Simulation summary

amorphous In-Zn-O with In:Zn = 1:3, O atom (bonded to 4 Zn; 3.05 Å from the defect) at an O vacancy (charge 0; the missing O was bonded to 1 In and 3 Zn; nearest metals Zn at 1.5 Å, Zn at 1.5 Å, In at 2.1 Å, Zn at 2.5 Å and Zn at 3.0 Å) by DFT (r2SCAN) (remark: not checked against measurements; a learned potential made the glass; it may ionize in a larger cell; with the core hole its sign may differ) → initial-state O 1s binding-energy shift (relative to its element's mean in the defect-free film) 0.46 eV, initial-state O 1s binding-energy shift (relative to the same atom without the defect) -0.04 eV
interstitial carbon at the Σ = 5 (310)[001] symmetrical tilt grain boundary in fluorite-type CoSi2, 1 solute atom per 0.89 nm² by DFT (r2SCAN) (remark: not checked against measurements; it's nearly two separate defects in one place; may depend strongly on the coverage; the host has moments that may be an artifact; the fracture surfaces are metastable) → free-surface segregation energy from its most stable form, which pushes one Co off its site into an interstice, in bulk CoSi2 (negative if bound) (solute left where the cleavage finds it) -1.78 eV
the aqueous conversion of [Ba(C2H7O7P2)(H2O)6]⁺ (dodecahedral, singlet, ligand bound by 2 phosphoryl O, protonated at alcohol O and phosphoryl O ×3) to [Ba(C2H7O7P2)(H2O)7]⁺ (capped square antiprismatic, singlet, ligand bound by 1 alcohol OH and 1 phosphoryl O, protonated at coordinated alcohol O and phosphoryl O ×3), balanced by liquid water; ligand, in any protonation state: 1-hydroxyethane-1,1-diphosphonate by PBE0-D3(BJ)/SMD//B3LYP-D4 with no outer waters (remark: not checked against measurements) → standard Gibbs energy change at 25 °C 21.3 kJ/mol
amorphous In-Ga oxide (In:Ga = 1:5), O atom (bonded to 1 In and 2 Ga at 1.83 to 2.07 Å), defect-free, quenched sample 3 by LAK on r2SCAN geometries (remark: such values missed their lab check; a learned potential made the glass) → quadrupole coupling C_Q of ¹⁷O 5.66 MHz
amorphous Ga-Zn-O with Ga:Zn = 5:1, O atom (bonded to 4 Ga; to 3 Ga without the defect; 2.90 Å from the defect) at an O vacancy with one H 2.9 Å away (charge -1; as H on metal; the missing O was bonded to 3 Ga; the metals nearest to the vacant site are Ga at 1.6 Å, Ga at 1.6 Å, Ga at 2.1 Å, Ga at 3.4 Å and Ga at 3.4 Å) by LAK on r2SCAN geometries (remark: such values missed their lab check; a learned potential made the glass; metals trap two of the electrons) → quadrupole coupling C_Q of ¹⁷O 3.13 MHz
amorphous Ti35Al15N50 with one added Au atom, relaxation started from the biggest holes in the network, averaged over sites by PBEsol on r2SCAN geometries (remark: not checked against measurements; a learned potential made the glass; the glass settled further at some sites) → solution energy (against bulk Au) 0.76 eV
amorphous In-Zn-O with In:Zn = 2:1, In atom (bonded to 6 O at 2.09 to 2.33 Å), defect-free quenched configuration #3 by LAK on r2SCAN geometries (remark: such values missed their lab check, which had only other elements; a learned potential made the glass) → quadrupole coupling C_Q of ¹¹⁵In 178 MHz
amorphous phase of In-Ga-Zn-O with 2:1:3 cation stoichiometry, Ga atom (bonded to 5 O; 3.29 Å from the defect) at two interstitial H from a split H2 (charge 0; as one H on metal and a hydroxyl; the metals nearest to either H are Zn at 1.7 Å, Zn at 1.8 Å, Zn at 2.2 Å, In at 2.6 Å and In at 2.8 Å) by LAK on r2SCAN geometries (remark: such values missed their lab check; a learned potential made the glass) → quadrupole coupling C_Q of ⁷¹Ga -9.9 MHz
amorphous In-Zn-O with In:Zn = 1:5, O atom (bonded to 1 In and 3 Zn; 2.80 Å from the defect) at an O vacancy (charge +2; the missing O was bonded to 3 In and 1 Zn; nearest metals In at 2.3 Å, In at 2.4 Å, In at 2.7 Å, Zn at 2.8 Å and Zn at 3.2 Å) by DFT (r2SCAN) (remark: such values missed their lab check; a learned potential made the glass) → quadrupole coupling C_Q of ¹⁷O 4.48 MHz, field-gradient asymmetry η 0.28
melt-quenched amorphous InGaZnO4 (quench rate 3 K/ps), Ga atom (bonded to 4 O; 3.28 Å from the defect) at an O vacancy holding one H (charge -1; as H on metal; the missing O was bonded to 2 In and 1 Zn; nearest metals In at 1.8 Å, In at 1.9 Å, Zn at 2.2 Å, Ga at 3.3 Å and Zn at 3.5 Å) by LAK on r2SCAN geometries (remark: such values missed their lab check; a learned potential made the glass; it may ionize in a larger cell; metals trap two of the electrons, and in HSE06 such forms are almost never as stable as charge +1) → quadrupole coupling C_Q of ⁷¹Ga -11.1 MHz
amorphous Ga-Zn-O with Ga:Zn = 2:1, O atom (bonded to 1 Ga and 3 Zn; 3.38 Å from the defect) at an O vacancy (charge 0; the missing O was bonded to 2 Ga and 2 Zn; nearest metals Zn at 2.1 Å, Ga at 2.2 Å, Ga at 2.2 Å, Zn at 2.3 Å and Ga at 3.5 Å) by HSE06 on r2SCAN geometries (remark: such values missed their lab check; a learned potential made the glass; the sign means little, as η is near 1) → quadrupole coupling C_Q of ¹⁷O 1.29 MHz
RuAl(110)-supported Al_5 cluster (bare support), adsorption only, no surface reaction by r2SCAN+rVV10 (remark: this method missed its lab check; a larger cell may hold a lower, longer shape; the slab's magnetism may be an artefact) → energy of the heaped or upright form less the flat-lying form 1.28 eV
bare Mo(110), N atom (bonded to 2 C and Ta) of intact adsorbed Ta(NtBu)(NEt2)3, coverage 0.65 per nm² by RPBE ΔSCF on r2SCAN+rVV10 geometries (remark: its lab check passed, but had no case like this) → core-level N 1s binding energy (from the Fermi level, calibrated to one measured line) 397.94 eV
wurtzite AlN in P63mc, complex of Al-site Si and a native N interstitial, charge -1, spin 1/2, about C1 symmetry, nucleus: Al with 4 N at 1.89 to 1.91 Å, 2.69 Å from the atom with the most spin by r2SCAN on HSE06 geometries (remark: this charge is never the stable one; the isotropic part lacks core polarization) → isotropic ²⁷Al hyperfine coupling a -3.67 MHz, axial ²⁷Al hyperfine coupling b (A∥ = a + 2b) 6.69 MHz
gas-phase dissociative electron attachment e⁻ + TeMe(OSiMe3) → Te(OSiMe3)⁻ + CH3 by CCSD(T)//ωB97X-D3(BJ) (remark: not checked against measurements) → thermochemical threshold energy at 0 K 0.18 eV
Ge4Se3S in P-1, interstitial Ru, an ordered alloy by hybrid DFT (HSE06) (remark: a lower state may be missing; less sure for a partly filled d or f shell; a charge may not be stable; this method missed its lab check) → transition level above valence band (-1/-2) 0.92 eV, transition level below conduction band (-1/-2) 0.54 eV
bixbyite In2O3, complex of In-site Mg and In-site Ti, charge +1, spin 1/2, on the In site with 6 O at a mean 2.18 Å and the In site with 6 O at a mean 2.19 Å, about C1 symmetry, nucleus: In with 6 O at 2.10 to 2.48 Å, 4.6 Å from the atom with the most spin by r2SCAN on HSE06 geometries (remark: a lower, rearranged state exists; the isotropic part lacks core polarization) → isotropic ¹¹⁵In hyperfine coupling a -93.7 MHz, axial ¹¹⁵In hyperfine coupling b (A∥ = a + 2b) 2.78 MHz
gas-phase reaction Si(CH3)2(N(CH3)2)2 + SiCl(OSiH3)3 → SiCl(CH3)2(N(CH3)2) + Si(OSiH3)3(N(CH3)2), second reactant: a molecular model of a chloride; surface modeled: silica by transition-state theory with Eckart tunneling on PBE0-D3(BJ)//ωB97X-D3(BJ) (remark: not checked against measurements; part of the path wasn't followed, so the barrier may be higher) → log10 of the rate constant in cm³ molecule⁻¹ s⁻¹ (100 °C, high-pressure limit) -31.7, log10 of the rate constant in cm³ molecule⁻¹ s⁻¹ (200 °C, high-pressure limit) -28.7, log10 of the rate constant in cm³ molecule⁻¹ s⁻¹ (300 °C, high-pressure limit) -26.8, log10 of the rate constant in cm³ molecule⁻¹ s⁻¹ (400 °C, high-pressure limit) -25.3
short-circuited CoSi2(001)/Hf0.5Zr0.5O2(001)/CoSi2(001) capacitor with a ferroelectric Pca2_1 film and Si-terminated electrodes, 8 cation planes thick, ordered alloy, fluorite-type CoSi2 strained to fit the film, abrupt single-domain model, polarization counted from cubic fluorite, with 1/2 O added and 1/2 H added for each outermost cation at its top interface, polarized away from the top interface by r2SCAN+rVV10 (remark: not checked against measurements; the electrode is strained by up to 5.1%; an electrode reconstructed; includes any change in the interface's reconstruction) → energy change from the stoichiometric interface (relative to O2 and H2 at 0 K, uncorrected) -4.73 eV per OH added
amorphous In-Zn-O with In:Zn = 5:1, In atom (bonded to 5 O at 2.08 to 2.42 Å), defect-free quenched configuration #3 by LAK on r2SCAN geometries (remark: such values missed their lab check, which had only other elements; a learned potential made the glass) → quadrupole coupling C_Q of ¹¹⁵In -131 MHz
monoclinic ZrO2 in P21/c, Cl on O's site next to Ta on Zr's site, charge -1, spin 1/2, on the O site with 3 Zr at a mean 2.09 Å, about C1 symmetry, nucleus: Cl with 1 Ta at 2.39 Å, 2 Zr at 2.45 to 2.60 Å and 3 O at 2.62 to 2.73 Å, part of the defect, 2.39 Å from the atom with the most spin by PBEsol on HSE06 geometries (remark: this charge is never the stable one) → net spin on the atom (in its Voronoi cell) 0.028 electrons
gas-phase ion-pair formation e⁻ + SH(NMe2) → SH⁻ + NMe2⁺ (rearranged) + e⁻ by CCSD(T)//ωB97X-D3(BJ) (remark: not checked against measurements) → thermochemical threshold energy at 0 K 6.01 eV
Ge in Fd-3m, ordered alloy with Si on 1 of 16 Ge sites, neutral Ge15Si cell of symmetry R3m, in tension along [111], other stresses relaxed by DFT (r2SCAN) → transverse strain (perpendicular to the load and to [1-10], at 15% tensile strain) -1.2 %, transverse strain (perpendicular to the load and to [1-10], at 17.5% tensile strain) -1.4 %, transverse strain (perpendicular to the load and to [1-10], at 20% tensile strain) -1.5 %
ordered Hf0.5Zr0.5O2 in Pc, complex of O-site N and Hf-site Sr, polar orthorhombic phase, Hf and Zr in alternate (001) planes, charge +2, at a 3-fold site of O, C1 symmetry, atom: the defect's N, with 2 O, 1 Zr, 1 Sr and 1 Hf as neighbours by DFT (r2SCAN) → on-site force constant (stiffest axis, with all other atoms held) 43.9 eV/Å², on-site force constant (middle axis, with all other atoms held) 33.4 eV/Å², on-site force constant (softest axis, with all other atoms held) 6.61 eV/Å²
shorted FeCAP made of (001)-oriented Pca21 Hf0.5Zr0.5O2 and (111)-oriented, tantalum-terminated TaN electrodes, 8 cation planes thick, ordered alloy, rock-salt TaN strained to fit the film, abrupt single-domain model, polarization counted from cubic fluorite, with 1/2 N added for each outermost cation at its top interface, polarized away from the top interface, at the interface that the polarization points away from by r2SCAN+rVV10 (remark: not checked against measurements; an electrode reconstructed) → areal density of contacts from the film's Hf to the electrode's Ta 11.4 per nm², shortest length of contacts from the film's Hf to the electrode's Ta 3.08 Å, mean length of contacts from the film's Hf to the electrode's Ta 3.49 Å, areal density of contacts from the film's Zr to the electrode's Ta 11.4 per nm², shortest length of contacts from the film's Zr to the electrode's Ta 3.10 Å, mean length of contacts from the film's Zr to the electrode's Ta 3.46 Å
gas-phase protonolysis TS for Rh(NH2)F5 + NH3 → Rh(NH2)2F4 + HF, quartet pathway by ωB97X-D3(BJ) → Rh-F distance (breaking bond) 2.78 Å, Rh-F Mayer bond order (breaking bond) 0.14, H-N distance (breaking bond) 1.58 Å, H-N Mayer bond order (breaking bond) 0.17, Rh-N distance (forming bond) 2.78 Å, Rh-N Mayer bond order (forming bond) 0.15
Si dangling bond (backed by two Si and one O) with added SH near the interface of La-doped HfO2/SiO2 on Si(001), 0.4 Å into the silicon from its lower (001) interface with SiO2 (interface 4) by DFT (r2SCAN) (remark: one site in one model; its depth differs with its charge; this method missed its lab check) → S-H bond length (charge state 0) 1.345 Å, harmonic S-H stretch wavenumber (charge state 0) 2666 cm-1, anharmonic S-H stretch wavenumber (charge state 0) 2571 cm-1, harmonic S-D stretch wavenumber (charge state 0) 1914 cm-1, anharmonic S-D stretch wavenumber (charge state 0) 1865 cm-1
rs-GaN with 37.5 cation% Zn and 12.5 cation% Mo, fully relaxed, single Ga24Zn18Mo6N48 SQS by r2SCAN+rVV10 → volume per cation site 19.98 Å³
elementary step CH2CHCC* + * → CHCHCC* + H* on Rh(100) by rev-vdW-DF2 (remark: this method missed its lab check) → activation barrier from the adsorbed reactant 0.40 eV
reactant complex of the gas-phase oxidative addition NbHCp2 + HCl → NbH2Cp2Cl, multiplicity = 3 by r2SCAN-D4//ωB97X-D3(BJ) (remark: not checked against measurements) → enthalpy at 298 K relative to the separated reactants -36.8 kJ/mol
NH2 adsorbed on hydroxylated α-Al2O3(0001), with 5.1 terminal OH and 5.1 bridging OH per nm², coverage 0.73 per nm², intact by r2SCAN+rVV10 (remark: at best metastable, as a reacted form is lower in r2SCAN+rVV10; a bond of the surface opens) → shortest bond from adsorbate N to surface Al 2.03 Å, shortest hydrogen bond (N-H···O, from the adsorbate's H to the acceptor) 2.06 Å, largest change in N-H bond length on adsorption 0.009 Å
an adatom of Ni on free-standing monolayer arsenene (buckled honeycomb) by rev-vdW-DF2 (remark: depends on the cell's size; such values missed their lab check) → transition level above valence band (+1/0) -0.15 eV, transition level below conduction band (+1/0) 1.72 eV, transition level relative to the vacuum level (+1/0) -5.64 eV